Calculated properties

According to r2SCAN+U, tetragonal CuO6Ru2 (No. 136) has a nearest neighbours (Ru–O) of 1.89 Å and a nearest neighbours (Cu–O) of 1.95 Å.

According to DFT (r2SCAN), orthorhombic Mn2SbSc6 (No. 71) has a nearest neighbours (Mn–Mn) of 2.26 Å, a nearest neighbours (Sc–Mn) of 2.65 Å and a nearest neighbours (Sc–Sb) of 3.01 Å.

At the r2SCAN+U level, monoclinic K4LaNp3O12 (No. 12) shows a nearest neighbours (Np–O) of 1.95 Å, a nearest neighbours (La–O) of 2.36 Å and a nearest neighbours (K–O) of 2.88 Å.

At the r2SCAN+rVV10 level, Rb4YNp3Se8 (R-3m) shows a nearest neighbours (Y–Se) of 2.91 Å, a nearest neighbours (Np–Se) of 2.95 Å and a nearest neighbours (Rb–Se) of 3.41 Å.